Calculated properties

The ligand transfer F* + CH3OH → OCH3* + HF, which hands OCH3 to a top Si atom (originally bonded to 3 O and 1 F) on α-cristobalite SiO2(101) with 4.9 × 10¹⁴ F atoms per cm² (in-plane supercell area: 1.63 nm2) was studied in r2SCAN+rVV10, where its zero-point correction to the activation barrier (from the adsorbed state) equals -0.07 eV, its zero-point correction to the transition-state energy (relative to the separated reactants) equals -0.03 eV, its zero-point correction to the adsorption energy before reaction equals 0.05 eV and its zero-point correction to the reaction energy (from the separated reactants to the separated products) equals -0.05 eV.